When Na2K2SiO4 in C2/m is calculated with r2SCAN (remark: without LO-TO splitting), the highest zone-center phonon frequency is 684 cm-1. When MgV2S6 in C2/m (-3% biaxial strain in the (001) plane) is calculated with HSE06, the calculated smallest direct gap is 1.581 eV. We ran r2SCAN on PtNb3Hf2 in R-3m (remark: without LO-TO splitting) and found that its highest zone-center phonon frequency is 295 cm-1. We ran MS-PBEl on AuPdZr2 in P4/mmm and found that its formation energy is -0.6 eV/atom. When Li3PS4 in I-42m (lattice parameters set to Li3PSe4 values) is calculated with HSE06, the calculated smallest direct gap is 3.938 eV. We ran PBEsol on AlAg8 in I4/mmm (under biaxial strain of +3% in the (110) plane) (remark: without LO-TO splitting) and found that its highest zone-center phonon frequency is 206 cm-1. When Sn2MoHfS8 in C2/m is calculated with MACE-MPA-0 (machine-learned potential), the formation energy is -0.7 eV/atom. We ran SG4 on CuTi3N2 in P63/mmc and found that its formation energy is -1.3 eV/atom.